Formula	Symmetry	System	Method	N(E) within ~0.2 eV of EF [states/eV per atom]
orthorhombic Ti-Ni-Cu-Al compound TiNiCu4Al2	Pmmm	-1% biaxial strain in the (010) plane	r²SCAN	0.569